Computed values

Compound	Space group	System	Method	Remark	Result
the reaction Ir(C2H4)2(Cp)* + O* → Ir(C2H4)2* + cyclo[CH(O)CHCHCHCH]* on Ir(211)	-	-	optB88-vdW//rev-vdW-DF2	the same calculation in rev-vdW-DF2 missed its lab check; an adsorbate's ring lies on the surface, and has nearly left its metal; the barrier may be far too high, as the path may not begin at the reactant's lowest pose; only an estimate, as no saddle converged	barrier height from the separately adsorbed reactants 2.29 eV
amorphous SiO2 with 4.1 OH per nm²	-	etch step (*O)SiF3 + HF(g) → *OH + SiF4(g) (HF breaking the last Si-O back bond; once the site has reacted with 2 HF), at a site where one Si atom starts bonded to F at 1.56, F at 1.57, F at 1.57, O at 1.60 Å, 1.45 nm² cell	HSE06-D3(BJ)//r²SCAN+rVV10	not checked against measurements; one patch of a glass that a learned potential made; one site of one small amorphous model; the surface is metastable, as it has a lower form	energy of adsorption before the reaction step (negative if bound) -0.58 eV
wurtzite GaN	P63mc	Mn on Ga's site next to S on N's site, net spin 4 μB at charge +1 and 5 μB at charge 0, in a metastable form at charge +1	r2SCAN	such energies were too low in their lab check	vertical PL energy, conduction band electron captured by the defect at q = +1 0.73 eV; vertical photoionisation energy for electron release from charge state 0 1.94 eV; vertical emission energy for radiative capture of a hole by the defect in charge state 0 0.43 eV; vertical photoionisation energy for hole release from charge state +1 1.64 eV
PdCl$_{2}$(s)	Pnnm	etch reaction PdCl2(s) + 2 HBr(g) → PdBr2(g) + 2 HCl(g)	r²SCAN+rVV10	another spin state is close in energy	energy change of the overall reaction per etched atom 2.37 eV
amorphous In-Ga-Zn oxide (In:Ga:Zn = 1:4:1)	-	Ga atom (neighbours O at 1.82, 1.86 and 1.95 Å; nearest metal Zn at 2.62 Å; 3.17 Å from the defect) with the most spin in its sphere at an O vacancy holding one H (charge 0; as H on metal; the missing O was bonded to 1 In, 1 Ga and 1 Zn; nearest metals Zn at 2.3 Å, Ga at 2.4 Å, In at 2.6 Å, Ga at 2.9 Å and Zn at 3.1 Å)	LAK on r²SCAN geometries	a learned potential made the glass; this form is never the stable one in HSE06	s-projected atomic spin population (PAW sphere) 0.123 electrons; α minus β p-electron population in the atom's PAW sphere 0.102 electrons; spin-up minus spin-down d occupation in the atom's PAW sphere 0.009 electrons
amorphous As2Se3	-	reaction As-Se + H2 → As-H + H-Se of one molecule with one As-Se bond, at one 2.45 Å bond picked as typical, with the attacked As bonded to 3 Se, and the leaving Se to 2 As at an angle of 85° to the bond, at the transition state	r²SCAN+rVV10	a learned potential made the glass	ν$_{imag}$ (rest of the glass frozen) 377 cm-1; separation between the As under attack and the departing Se 3.43 Å; As–H distance (attacked atom to the molecule's attacking atom) 1.94 Å; r(attacking H···transferred H) 0.89 Å; Se(leaving)–H(transferred) distance 1.91 Å
monoclinic (P21/c) ZrO2 with Mg on 6.25% of the cation sites and Nb on 12.5% of the cation sites	-	stress-free, one quasi-random Zr26Nb4Mg2O64 cell	r²SCAN+rVV10	not checked against measurements	energy relative to the polar o-phase (Pca2_1) -45.9 meV per formula unit
monoclinic ZrO2	P21/c	interstitial C, net spin 1 μB at charge -1 and 0 μB at charge -2, in a metastable form at charge -2	HSE06	one charge is never the lowest (negative U); such energies were too low in their lab check	vertical PL energy, conduction band electron captured by the defect at q = -1 0.44 eV; vertical photoionisation energy for electron release from charge state -2 2.78 eV
GaP (F-43m) with Mg on 1.56% of the Ga sites (3.9×10²⁰ cm⁻³)	-	periodic array of neutral dopants, at the undoped r2SCAN lattice, no spin-orbit coupling	r2SCAN	not checked against measurements	energy of the L-point electron valley measured from the conduction-band edge, without doping 0.184 eV; conduction valley shift (E$_{L}$ − E$_{c}$)_doped − (E$_{L}$ − E$_{c}$)_undoped -0.001 eV; Γ-valley energy relative to the conduction band minimum in the undoped host 0.486 eV; change in Γ-valley energy upon doping, measured from the conduction band edge -0.006 eV
the reaction Si3H8* → SiH3SiHSiH3* + H* on Si-terminated tetragonal MoSi2(112) precovered with 8.1 Cl per nm²	-	1.24 nm² cell	RPBE//rev-vdW-DF2	the surface itself rearranges; the layer has a lower arrangement that the search missed; the layer rearranges into a higher form than its reference, and a lower one may exist; may include a further rebuilding of the surface; the reactant is unbound in this method, so this means little	activation energy from the adsorbed reactant 2.55 eV
hydroxylated rutile SnO2(110), with 4.7 terminal OH and 4.7 bridging OH per nm²	-	O atom (in CH4InO; bonded to H and In; accepting 2 H bonds from O) of the adsorbed product of the step O-InMe2* + H2O → O-InMe(OH)* + CH4 (earlier: InMe3 binds at O-H and loses Me as CH4), coverage 0.78 per nm²	r²SCAN ΔSCF on r²SCAN+rVV10 geometries	its lab check passed, but had no case like this; the product may have lower forms	BE(O 1s) relative to E$_{vac}$ of the surface prior to adsorption (single-line experimental calibration) 537.34 eV; O 1s BE shift from the substrate signal 1.34 eV; initial-state part of BE(O 1s) − BE(substrate O 1s) 0.01 eV; core-hole screening contribution to the O 1s BE shift relative to the substrate signal 1.33 eV
bare wurtzite ZnO(10-10)	-	Si atom (in Cl2Si; bonded to 2 Cl, and to 2 O of the surface) of the adsorbed product of the step SiCl3* → SiCl2* + Cl* (earlier: Si2Cl6 dissociates at its bond to SiCl3; SiCl3 = trichlorosilyl), coverage 0.75 per nm²	r²SCAN on r²SCAN+rVV10 geometries	the product may have lower forms	Q$_{Bader}$ of Si (ground state) 3.04 e; Si Bader charge (core-hole state, incl. hole charge) 2.84 e; adsorbate's uptake of Bader electrons in response to core ionisation (overstates the charge transfer) 0.47
diamond cubic Si	-	pair made of substitutional In and substitutional Se, spin magnetic moments of 0 and 1 μB in charge states +1 and 0, respectively	DD-r²SCAN	such values missed their lab check	FWHM at 0 K of the luminescence from electron capture by a centre of charge +1 0.06 eV; emission bandwidth at 0 K for hole capture by a center of charge 0 0.07 eV
amorphous In-Ga-Zn-O (In:Ga:Zn = 2:1:3)	-	O atom (bonded to 2 Ga and 1 Zn at 1.84 to 1.97 Å), non-defective cell, melt-quench realization 5	r²SCAN with semicore states	such values missed their lab check; a learned potential made the glass	C_Q (e²qQ/h) of ¹⁷O 3.08 MHz
polar orthorhombic (Pca21) ZrO2 with Mg on 3.12% of the cation sites and Nb on 6.25% of the cation sites	-	stress-free, one quasi-random Zr29Nb2MgO64 cell, uniform polarization reversal with oxygen crossing the cation planes, through Pbcm	LDA	not checked against measurements	ferroelectric switching barrier 125.4 meV per formula unit; energy of the polarization-reversed state with respect to the starting state, for a fixed dopant arrangement -1.2 meV per formula unit; half of the polarisation reversal 2P_s along the c-axis 66.7 μC/cm²
SiH$_{3}$CH$_{3}$ adsorbate on the Co/Si-terminated CoSi(100) surface carrying 1.9 C2H5C5H4 per nm²	-	lateral cell area: 1.56 nm²	r²SCAN+rVV10//rev-vdW-DF2	the same calculation in rev-vdW-DF2 missed its lab check on clean surfaces; it may split as it lands; the slab's lower magnetic state isn't used	adsorption energy E$_{ads}$ (negative = bound) -1.35 eV
pristine ($\bar{1}$11) facet of m-HfO$_{2}$	-	recoil ejection of Hf from the surface, velocity given to the Hf atom at 50° from the outward normal, random unshadowed azimuth, Hf-O bonds to the surface: 6, 0.91 Å beneath the highest atom, 1.31 nm² cell, T = 0 K	r2SCAN	-	mean hafnium-oxygen bond length to the surface before the kick 2.13 Å; QTAIM charge of the kicked Hf atom prior to the kick 2.60 e; average Bader charge on the bonded O neighbours prior to recoil -1.30 e
the aqueous oxidation of the Si-Ge bond of SiH(OH)2-GeH3 (a cluster model of SiGe) by H2O2 with HCl	-	3 further explicit waters, etchant at 1 mol/L, its parts already together, multistep oxidation	B3LYP-D4/C-PCM	this method missed its lab check; ωB97M-V's barriers for Ge and SiGe are far above those from measured etch rates	increase in Gibbs energy at 25 °C across the pair of points setting the barrier in ωB97M-V 66.5 kJ mol⁻¹
amorphous InGaZnO$_{4}$ slab bearing 6.9 OH per square nanometer of surface	-	band of the rock of SiH2 bonded to two O (mixed with the skeletal bend at SiH2 bonded to two O; one mode per cell) at the reacting site after the step O-SiH3* + H2O → O-SiH2(OH)* + H2 (earlier: SiH3(NiPr2) binds at O-H and loses NiPr2 as HNiPr2), A$_{cell}$ = 1.2 nm²	rev-vdW-DF2	not checked against measurements; one small patch, and a learned potential made the glass; the product may have lower forms	integrated IR absorption intensity per cell, polarised along the surface normal 38 km/mol
zinc-blende ZnS	F-43m	Au on Zn's site, net spin 1 μB at charge 0 and 0 μB at charge -1	r2SCAN	from an extrapolated curve; such barriers missed their lab check, and real ones can be far lower	classical barrier for hole capture at charge state -1 (configuration-coordinate diagram) 0.33 eV
gaseous PMe2(tBu)	-	name: (tert-butyl)dimethylphosphine	binary-encounter-Bethe (BEB) theory on Hartree-Fock orbitals with an ωB97M-V threshold	this method missed its lab check	σ$_{max}$ (total electron-impact ionization) 20.1 Å²
five-coordinate site of α-AlF$_{3}$(01$\bar{1}$2)	-	ligand transfer F* + AlCl(CH3)2 → Cl* + AlF(CH3)2, which hands Cl to a top Al atom (originally bonded to 5 F; already with 1 Cl in place of as many F), A = 1.92 nm² per surface cell	ωB97M-V//r²SCAN+rVV10	not checked against measurements	ΔE of the deepest bound state found vs. the separated reactants -2.71 eV
amorphous oxide of Ga and Zn in the atomic ratio 1:1	-	Zn atom (bonded to 3 O and 1 H; to 4 O without the defect; 1.73 Å from the defect) at an O vacancy holding one H (charge -1; as H on metal; the missing O was bonded to 2 Ga and 1 Zn; nearest metals Ga at 1.2 Å, Ga at 1.7 Å, Zn at 2.7 Å, Ga at 3.5 Å and Zn at 3.6 Å)	LAK on r²SCAN geometries	such values missed their lab check; a learned potential made the glass; metals trap two of the electrons	⁶⁷Zn quadrupole coupling C_Q (eQV_zz/h) 19.8 MHz
NbN	P-6m2	Ga migration by the interstitial mechanism	PBEsol on r²SCAN geometries	not checked against measurements	migration energy in the (001) plane 2.22 eV; upper bound on the barrier to 3D long-range migration, E$_{m}$ 3.24 eV; formation energy of the highest transition state for Ga migration, referenced to bulk Ga 11.77 eV
substitutional Cl at a Si site of the coincidence interface joining Si-terminated CoSi$_{2}$(111) to two graphene layers	-	solute on the Si site of highest compression, interfacial coverage 1 atom / 1.10 nm², surface cells matched 3:7, rotation 10.9°, graphene strained 0.1% and 0.1%	r²SCAN+rVV10	not checked against measurements; an idealized interface, with no sites tried inside the graphene	segregation energy E$_{seg}$ (zero: solute substituting in bulk CoSi$_{2}$, negative: bound) -0.25 eV
gas-phase dissociative ionization e⁻ + AsCl2(OiPr) → AsCl(OiPr)⁺ + Cl + 2 e⁻	-	-	r²SCAN-D4//ωB97X-D3(BJ)	not checked against measurements	thermodynamic threshold (T = 0 K) 10.91 eV
H-loss step CH$_{4}$* → CH$_{3}$* + H* on the ScSi(010) slab (Sc/Si-terminated, bulk cell edges c < a < b)	-	-	harmonic transition-state theory on r²SCAN+rVV10//rev-vdW-DF2	the same calculation in rev-vdW-DF2 missed its lab check on barriers	log₁₀ of the forward rate constant k$_{f}$ (s⁻¹) at 200 °C 0.6; log₁₀ of the forward rate constant k$_{f}$ (s⁻¹) at 300 °C 2.6; log₁₀ of the forward rate constant k$_{f}$ (s⁻¹) at 400 °C 4.0; log10(k$_{rev}$/s⁻¹) at 300 °C, per site at unit coverages 2.5; log10 of the reactive sticking probability at 300 °C -8.5
4H-SiC	-	pair made of Be on the Si site and F on the C site, 4H polytype, charge 0, spin 1/2, on the hexagonal site of Si and the quasi-cubic site of C, about C1 symmetry, nucleus: C with 4 Si at 1.88 to 1.89 Å, 4.6 Å from the atom with the most spin	HSE06	this charge is never the stable one	A$_{iso}$(¹³C) 17.5 MHz; axial component b of the carbon-13 hyperfine tensor (A∥ = a + 2b) 1.31 MHz; spin density integrated over the atom's Voronoi cell 0.014 electrons; s-projected spin magnetization within the atom's PAW sphere 0.003 electrons; net p-electron spin within the atom's projector augmented-wave sphere 0.007 electrons
N$_{2}$O* → NO* + N* on Ru(0001) precovered with 2.9 PF$_{3}$/nm²	-	lateral cell area: 1.02 nm²	harmonic transition-state theory on RPBE//rev-vdW-DF2	-	log₁₀ of the forward rate constant k$_{f}$ (s⁻¹) at 200 °C 13.0; log₁₀ of the forward rate constant k$_{f}$ (s⁻¹) at 300 °C 13.1; log₁₀ of the forward rate constant k$_{f}$ (s⁻¹) at 400 °C 13.1; log10(k$_{rev}$/s⁻¹) at 300 °C, per site at unit coverages -7.0; base-10 logarithm of the reaction probability per incident gas molecule at 300 °C, if not blocked by the layer -4.6
PtAl$_{2}$	Fm$\bar{3}$m, No. 225	randomly distributed Al_Pt substitutional defects, c = 5.8/100 per lattice site, or 17% relative to Pt sites only	PBEsol	-	typical d$_{NN}$(Pt–Pt) 4.17 Å; typical d$_{NN}$(Pt→Al) 2.52 Å; typical d$_{NN}$(Al–Al) 2.68 Å
cleavage of the Si–Si bond in the Si cluster model SiF$_{3}$-Si(OH)$_{3}$ by HF in water	-	1 M etchant, 3 more waters treated explicitly, associative channel	r²SCAN-D4/SMD//B3LYP-D4	this method missed its lab check; in ωB97M-V/SMD it lies below a neighboring minimum, so is no barrier from that side	ΔG‡ for H transfer via TS3 measured from the separated reactants at 25 °C 58.8 kJ mol⁻¹
β-Ga2O3	C2/m	Fe on Ga's site next to N on O's site, charge +1, spin 5/2, on the Ga site with 6 O at a mean 2.00 Å and the O site with 3 Ga at a mean 1.87 Å, about Cs symmetry, nucleus: O with 2 Ga at 1.83 to 1.95 Å and 1 Fe at 1.94 Å, 1.94 Å from the atom with the most spin, mean of 2 alike	DD-PBE0 on HSE06 geometries	-	isotropic hyperfine parameter a for ¹⁷O -13.7 MHz; anisotropic ¹⁷O hyperfine coupling constant b (A∥ = a + 2b) -2.09 MHz; ¹⁷O quadrupolar coupling constant C$_{Q}$ 4.05 MHz; spin density integrated over the atom's Voronoi cell 0.143 electrons